[rev-vdW-DF2] clean 2×1-reconstructed Si(001) surface, band of the symmetric B-H stretch of BH2 bonded to C and Si (one mode per cell) at the reacting site after the step BH3(g) → BH2* + H* (at the two atoms of one dimer (bare Si and bare C)), 2.4 nm² supercell (remark: the product may have lower forms): mean length of the stretching bonds = 1.206 Å
[RPBE//rev-vdW-DF2] reaction SiH3N(CH3)2* → N(CH3)2* + SiH3* on Si-terminated MnP-type RhSi(011) (axes b < a < c) precovered with 10.1 F per nm², 1.58 nm² surface supercell (remark: the surface itself rearranges; the layer rearranges into a lower form than its reference; it may split as it lands; the layer has a lower arrangement that the search missed; the barrier may be far too high, as the path may not begin at the reactant's lowest pose; counts from the reactant's rearranged layer; the top may be too high, as its layer is in a higher form than the reactant's; may include a further rebuilding of the surface; only an estimate, as no saddle converged; further bonds break past the saddle): activation barrier from the adsorbed reactant = 0.64 eV
[r2SCAN-D4//ωB97X-D3(BJ)] gas-phase ion-pair formation e⁻ + Ir(iPr-amd)(C2H4) → Ir(iPr-amd)⁻ (rearranged) + C2H4⁺ + e⁻, iPr-amd: N,N'-diisopropylacetamidinato (remark: not checked against measurements; includes a large, rough spin-orbit shift; a ground state's spin is unsure): thermochemical threshold energy at 0 K = 12.05 eV
[r²SCAN] interstitial H near the interface of SiO2 on the polar faces of Al0.25Ga0.75N, 2.4 Å into the amorphous SiO2 from interface 2, the N face, (000-1), of Al0.25Ga0.75N against SiO2, bonded to 1 O at charge +1, bonded to 1 Ga at charge -1 (remark: one site in one model; shallow levels aren't counted; its depth differs with its charge): stable charge with the Fermi level at the VBM of Al0.25Ga0.75N = 1 e, stable charge with the Fermi level at the CBM of Al0.25Ga0.75N = -1 e
[GGA-PBEsol] Si_Hf substitutional defect in the TiN(111)/m-HfO2(001)/TiN(111) heterostructure, z = 2.4 Å from the electrode's outer plane, interface 1, 6 O coordination, 6.3×10¹³ cm⁻² (remark: one site in one model; the defect moves or rebonds away from this site; another form of the defect shifts it differently; the oxide holds a little charge at the Fermi level; only its sign was checked against measurements): shift of the electron barrier (positive if the effective work function rises) = 0.19 eV
[r2SCAN-D4/SMD//B3LYP-D4 with no outer waters] aqueous conversion of [MoO(C3H2O4)(OH)(H2O)2] (distorted octahedral, doublet, ligand bound by 2 carboxyl O) to [MoO(C3H3O4)(OH)2(H2O)2] (octahedral, doublet, ligand bound by 1 carboxyl O, protonated at carboxyl O), balanced by liquid water; ligand, in any protonation state: malonate (remark: not checked against measurements): standard Gibbs energy change at 25 °C = 4.4 kJ/mol
[r²SCAN] Ge diffusion along the coincidence interface of Rh(111) with Al-terminated α-Al2O3(0001), 3:1 lattice match, 30° rotation, strains of -2.2% and -2.2% in Al2O3 (remark: this method missed its lab check; an idealized interface; the cell's two interfaces act on each other across the thin layer): energy of the substitutional Ge above the most stable state of Ge there = 0.00 eV, energy of the pair of substitutional Ge and a vacancy on Rh sites above the most stable state of Ge there = 0.88 eV
[r2SCAN with half a core hole] amorphous In-Ga oxide (In:Ga = 1:2), O atom (neighbours Ga at 1.80 Å (which has 4 O), Ga at 1.86 Å (5 O), In at 2.33 Å (6 O); 2.6 Å from the defect) at an O vacancy (charge 0; the missing O was bonded to 3 Ga; nearest metals Ga at 1.6 Å, Ga at 2.0 Å, Ga at 2.1 Å, In at 3.3 Å and Ga at 3.4 Å), 1 eV broadening, energy scale calibrated to ZnO's measured peak (remark: not checked against measurements; a learned potential made the glass; includes a lasting rearrangement of the glass): peak cross-section of the O K-edge absorption (1st of 2 peaks) = 0.97 Mb, peak cross-section of the O K-edge absorption (2nd of 2 peaks) = 0.95 Mb
[r²SCAN] Mg-substituted AlP (F-43m, Al-site dopant fraction 6.25%, dopant concentration 1.5×10²¹ cm⁻³), periodic charge-neutral doping, pristine r2SCAN lattice constants, SOC not included (remark: the same calculation in HSE06 missed its lab check): theoretical change in the band gap on doping (between the host-like band edges) = -0.029 eV
[r²SCAN] O_C + H near the 4H-SiC/SiO2 interface (polar faces), d = 4.2 Å into 4H-SiC, interface 1: SiO2/Si-face 4H-SiC(0001) (remark: one site in one model; this method missed its lab check): Si-H bond length (charge state +1) = 1.455 Å, harmonic Si-H stretch wavenumber (charge state +1) = 2329 cm-1, anharmonic Si-H stretch wavenumber (charge state +1) = 2271 cm-1, harmonic Si-D stretch wavenumber (charge state +1) = 1676 cm-1, anharmonic Si-D stretch wavenumber (charge state +1) = 1645 cm-1
[RPBE//rev-vdW-DF2] the reaction Co(iPr-amd)2* → Co(iPr-amd)* + iPr-amd* on Si-terminated CoSi2(111) precovered with 4.0 I per nm², 1.49 nm² cell, iPr-amd: N,N'-diisopropylacetamidinate (remark: a lower path may have been missed; may be bound too weakly, as this method favours another spin; the reactant is unbound in this method, so this means little): activation barrier from the adsorbed reactant = 3.01 eV
[HSE06 ΔSCF on r2SCAN+rVV10 geometries] hydroxylated α-Al2O3(0001), with 5.1 terminal OH and 5.1 bridging OH per nm², Cl atom (bonded to Hf; one of 2 alike) of intact adsorbed HfCl4, coverage 0.73 per nm² (remark: not checked against measurements; a bond of the surface opens): core-level Cl 2p3/2 binding-energy shift (relative to Cl bonded to Hf in gaseous HfCl4) = -1.54 eV
[r²SCAN] O vacancy with added H and F near the interface of GeO2 on Ge(001), at a depth of 0.4 Å in amorphous GeO2 from interface 1 (remark: one site in one model; shallow levels aren't counted): stable charge across the gap of Ge = 0.00 e
[optB86b-vdW on r2SCAN geometries] orthorhombic dinickel silicide [Pnma], Mn at the Si position, chemical-potential range limited by precipitation of the pure elements or by vacancies forming spontaneously, without other compounds as competing phases (remark: not checked against measurements): solution energy (Ni-rich, Mn from bulk Mn) = -0.15 eV, solution energy (Si-rich, Mn from bulk Mn) = 1.46 eV
[HSE] O interstitial near the interface of SiO2 and Si0.5Ge0.5(001) strained to Si, 0.8 Å into the Si0.5Ge0.5 from interface 2, 2 Si neighbours at charge 0, 2 Si at charge -2 (remark: one site in one model; one charge is only metastable; its rebonding leaves an atom further out short of a bond; not converged with the cell's size; its depth differs with its charge; this method missed its lab check; includes rebonding): mass-weighted displacement ΔQ between the charge states (0/-2) = 11.5 amu^½ Å
[PBE0-D3(BJ)//ωB97X-D3(BJ)] gas-phase reaction Hf(MeCp)2(CH3)2 + Si(OH)(CH3)(OSiH3)2 → Hf(OSi(CH3)(OSiH3)2)(MeCp)(CH3)2 + MeCpH, second reactant: a molecular model of a silanol beside a methyl; surface modeled: a low-k organosilicate; MeCpH: 1-methylcyclopentadiene (remark: not checked against measurements; part of the path wasn't followed, so the barrier may be higher): activation enthalpy at 298 K (from separated reactants, singlet path) = 41.1 kJ/mol
[PBEsol on HSE06 geometries] aluminum nitride, Li at the Al position, q = 0, S = 1, approx. Cs point group: net spin on all the Al atoms = 0.04 electrons, net spin on all the Li atoms = 0.06 electrons, net spin on all the N atoms = 1.91 electrons
[HSE] polar orthorhombic (Pca21) ZrO2 with Zn on 6.25% of the cation sites and W on 6.25% of the cation sites, at zero stress, single quasirandom Zr28Zn2W2O64 supercell without domain walls, tensor axes: 1 long axis, 3 along P (P = 0 in fluorite) (remark: not checked against measurements): piezoelectric constant d33 = -2.3 pm/V, piezoelectric constant d31 = -11.5 pm/V, piezoelectric constant d32 = -2.9 pm/V, piezoelectric constant d15 = -7.6 pm/V, piezoelectric constant d24 = 7.3 pm/V, piezoelectric constant d33,f of a clamped film (along c) = -5.10 pm/V
[r2SCAN+rVV10] one calcium atom on an unsupported 1T-phase SnS2 monolayer with one sulfur vacancy on the upper side, adsorbed from above, 47-atom sheet supercell: highest filled level relative to the vacuum (on the atom's side) = -5.37 eV, lowest empty level relative to the vacuum (on the atom's side) = -4.37 eV
[PBE0-D3(BJ)/SMD//B3LYP-D4] Hf-O bond breaking by H2O in the water-solvated HfF3-OHf(OH)3 cluster model of HfO2, model with 3 extra explicit waters, bond hydrolysis in pure water (remark: this method missed its lab check; the metal has fewer neighbors than in many solids, so may react far more easily than its film; the metal may hold too few waters; ωB97M-V's barriers on metals are below measured ones; forms with a further bridge, which can be much lower, were left out): Gibbs energy barrier at 25 °C (largest rise from the reactants or any minimum reached first) = 58.0 kJ/mol, log10 of the Eyring rate per bond in s⁻¹ (25 °C, in pure water) = 2.6
[harmonic transition-state theory on rev-vdW-DF2] reaction IrO(EtCp)* → IrO* + (EtCp)* on Ir(100) (remark: this method missed its lab check on barriers; an adsorbate's ring lies on the surface, and has nearly left its metal): log10 of the forward rate constant in s⁻¹ (200 °C) = 9.0, log10 of the forward rate constant in s⁻¹ (300 °C) = 9.9, log10 of the forward rate constant in s⁻¹ (400 °C) = 10.5
[RPBE//rev-vdW-DF2] CH3CHI on F-precovered Mo(110) (10.7 F/nm²), 1.12 nm² surface supercell (remark: the same calculation in rev-vdW-DF2 missed its lab check on clean surfaces; the layer rearranges into a higher form than its reference, and a lower one may exist; an adsorbed state may be short-lived; the layer has a lower arrangement that the search missed): formation energy (against CH4(g), HI(g) and H2(g)) = 2.44 eV
[GGA-PBEsol] α-cristobalite SiO2(101) surface with 4.9 single silanol groups per nm², band of the torsion of OH bonded to Si (one mode per cell) at the reacting site after the step O-SiMe3* + HfCl4 → O-HfCl3* + SiMe3Cl (earlier: SiMe3(NMe2) binds at O-H and loses NMe2 as HNMe2), 1.6 nm² supercell (remark: not checked against measurements; the product may have lower forms): infrared intensity (per cell, field normal to the surface) = 4.5 km/mol
[ωB97M-V//ωB97X-D3(BJ)] protonolysis reaction ReCl5(g) + HI(g) → ReCl4I(g) + HCl(g) (remark: this method missed its lab check on transition metals' reaction enthalpies; strong spin-orbit coupling is left out): reaction enthalpy at 298 K = -11.2 kJ/mol, Gibbs energy of reaction at 100 °C and 1 bar = -13.3 kJ/mol, Gibbs energy of reaction at 200 °C and 1 bar = -13.7 kJ/mol, Gibbs energy of reaction at 300 °C and 1 bar = -14.0 kJ/mol, Gibbs energy of reaction at 400 °C and 1 bar = -14.2 kJ/mol
[HISS] gallium(III) nitride, defect pair of an interstitial H atom and Si at the Ga position, M_tot = 1 μ_B at q = +1, M_tot = 0 μ_B at q = 0 (remark: one charge is never the lowest (negative U); the pair isn't bound at some charges; such values missed their lab check): emission width at 0 K (electron capture at charge +1) = 0.61 eV
[PBEsol ΔSCF on HSE06 geometries] a-Al2O3/a-InGaZn4O7 stack, O atom (bonded to 2 Al at 1.80 to 1.97 Å, 1 Ga at 1.89 Å and 1 Zn at 2.19 Å; 4.6 Å from the defect's centre; 0.4 Å into the amorphous Al2O3 from the interface) at an O vacancy (charge +2; 1.4 Å into the amorphous InGaZn4O7 from the interface) in a stack (remark: atoms' shifts narrowly missed their lab check; one small model of the interface): core-level O 1s binding-energy shift (relative to the same atom without the defect) = 0.67 eV, initial-state part of the O 1s shift (relative to the same atom without the defect) = 0.85 eV, final-state (screening) part of the O 1s shift (relative to the same atom without the defect) = -0.18 eV
[r2SCAN-D4//ωB97X-D3(BJ)] entrance-channel complex of the gas-phase Ga(C2H5)3 + CF3 → Ga(C2H4)(C2H5)2 + CHF3 abstraction, total electron spin 1/2 (remark: not checked against measurements): enthalpy at 298 K relative to the separated reactants = -16.3 kJ/mol
[HSE] hexagonal germania, interstitial Hf atom, at the lowest point of the migration energy curve (remark: a rival form or path lies close; not checked against measurements): lowest principal value of the elastic dipole (positive if it expands the crystal) (charge +4, Fermi level at the valence band top) = -8.0 eV, middle principal value of the elastic dipole (positive if it expands the crystal) (charge +4, Fermi level at the valence band top) = -3.6 eV, highest principal value of the elastic dipole (positive if it expands the crystal) (charge +4, Fermi level at the valence band top) = 1.4 eV
[harmonic transition-state theory on rev-vdW-DF2] elementary step HCHO(ad) → CH2(ad) + O(ad) on acac-modified Rh(111) (ligand density 1.9 nm⁻²), 1.57 nm² cell, acac: acetylacetonate (remark: this method missed its lab check on clean surfaces' barriers; any barrier to entering the layer is left out): log10 of the reaction probability per collision from the gas (300 °C, if the layer doesn't block it) = -4.2
[transition-state theory with Eckart tunneling on ωB97M-V//ωB97X-D3(BJ)] gas-phase protolysis MoO2(acac)2 + HCl → MoO2(acac)Cl + Hacac, Hacac: acetylacetone (enol), acac: acetylacetonate (remark: this method missed its lab check on rates): log10 of the rate constant in cm³ molecule⁻¹ s⁻¹ (100 °C, high-pressure limit) = -18.8, log10 of the rate constant in cm³ molecule⁻¹ s⁻¹ (200 °C, high-pressure limit) = -17.6, log10 of the rate constant in cm³ molecule⁻¹ s⁻¹ (300 °C, high-pressure limit) = -16.8, log10 of the rate constant in cm³ molecule⁻¹ s⁻¹ (400 °C, high-pressure limit) = -16.2
[rev-vdW-DF2//r2SCAN+rVV10] H/Nb(110) with 1.1 H atoms nm⁻² adsorbed on the originally clean surface, reaction 1/2 H2(g) → H(surface), surface unit cell of 0.92 nm² (remark: r2SCAN+rVV10 missed its lab check): mean reaction energy (from zero up to this coverage) = -0.93 eV
[BEEF-vdW on rev-vdW-DF2 geometries] clean monoclinic HfO2(001), ordered monolayer of the sulfonic acid C6H6O3S (R-SO3H → RSO3* + H*, R = phenyl, H* on a surface anion), areal density 3.79 nm⁻², 2-molecule supercell (remark: not checked against measurements; the surface may rebuild to a lower form): reaction energy per molecule (from the uncoated surface and the gas, negative if favourable) = -2.12 eV